Simulation summary

## BaNiSn₃ (I4mm, no. 107)
DFT-r2SCAN results
computed E_gap: 0.00 eV

## Na₂AlF₅ (Cmcm, no. 63)
DFT-HSE06 results
computed E_gap: 8.75 eV

## MgRhCu₂ (P4/mmm, no. 123)
DFT-r2SCAN results
computed E_gap: 0.00 eV

## CsPmIn₂Br₆ (R3, no. 146)
DFT-HSE06 results
remark: 4f levels left out
computed E_gap: 3.78 eV

## Li₂Cd(CO₃)₂ (R3̄, no. 148)
DFT-HSE06 results
computed E_gap: 5.21 eV

## Hf2CAs (R3m)
DFT-r2SCAN results
computed E_gap: 0.00 eV

## Ba2BiIr3O12 (C2/m)
DFT-r2SCAN results
computed E_gap: 0.00 eV

## LiSc₂TaO₆ (R3, no. 146)
DFT-HSE06 results
computed E_gap: 5.95 eV

## Cs3CuCd2Cl9 (P-3m1)
DFT-HSE06 results
computed E_gap: 1.14 eV

## AgZnNiF6 (C2/c)
r²SCAN+U results
computed E_gap: 0.64 eV

## Mg₂Pd₈Bi (Immm, no. 71)
DFT-r2SCAN results
computed E_gap: 0.00 eV

## Cu5(NH3)4(CN)6 (P21/c)
DFT-HSE06 results
computed E_gap: 3.02 eV

## K₂ZrH₆ (Ama2, no. 40)
DFT-HSE06 results
computed E_gap: 4.26 eV

## YMg₂Ru (Cmcm, no. 63)
DFT-r2SCAN results
computed E_gap: 0.00 eV

## Tl4Pu3TiS8 (R-3m)
DFT-HSE06 results
computed E_gap: 1.82 eV

## Ba₃ScRu₂O₉ (P3̄m1, no. 164)
DFT-HSE06 results
computed E_gap: 0.00 eV

## C₂₈H₂₆Cu₂N₆S₄ (P1̄, no. 2)
DFT-HSE06 results
computed E_gap: 1.67 eV

## Ca₂RhPt₃ (R3̄m, no. 166)
DFT-r2SCAN results
computed E_gap: 0.00 eV

## C16H12N2O5Zn (P21)
DFT-HSE06 results
computed E_gap: 3.63 eV

## La₆CoRu (R3̄, no. 148)
DFT-r2SCAN results
computed E_gap: 0.00 eV

## Cu₃Nb₁₄S₂₄ (P1, no. 1)
DFT-HSE06 results
computed E_gap: 0.00 eV

## Ti₂Sn(PO₄)₃ (R3̄c, no. 167)
DFT-HSE06 results
computed E_gap: 0.35 eV

## Cu₃Ga (Imm2, no. 44)
DFT-r2SCAN results
computed E_gap: 0.00 eV

## PbYbBr₄ (P2/m, no. 10)
DFT-HSE06 results
computed E_gap: 2.27 eV

## Rb2Ca2(SO4)3 (P213)
DFT-HSE06 results
computed E_gap: 7.33 eV

## Sm₂Si₂O₇ (P2₁/c, no. 14)
DFT-HSE06 results
remark: 4f levels left out
computed E_gap: 6.50 eV

## ScTaNbO₆ (P4₂nm, no. 102)
DFT-HSE06 results
computed E_gap: 1.59 eV

## Li₂PbUO₆ (R3, no. 146)
DFT-r2SCAN results
computed E_gap: 1.81 eV

## La₂RuAuN (P4/mmm, no. 123)
DFT-HSE06 results
computed E_gap: 0.00 eV

## Ba₂Ir₃PtSb₄ (P4̄m2, no. 115)
DFT-r2SCAN results
computed E_gap: 0.00 eV

## Ag3BiSe3 (R-3)
DFT-HSE06 results
computed E_gap: 1.45 eV

## Li₃FeV(PO₄)₂(OH)₂ (P1, no. 1)
DFT-HSE06 results
computed E_gap: 2.18 eV